Calculated properties

Q: What does r2SCAN give for rhombohedral Y3RhPt8 in R3m?
A: The mean Bader charge (Y) is 1.83 e, the mean Bader charge (Rh) is -0.18 e and the mean Bader charge (Pt) is -0.66 e.

Q: What does r2SCAN give for orthorhombic ZrPd5Au6 in Immm?
A: The mean Bader charge (Zr) is 1.92 e, the mean Bader charge (Pd) is -0.06 e and the mean Bader charge (Au) is -0.27 e.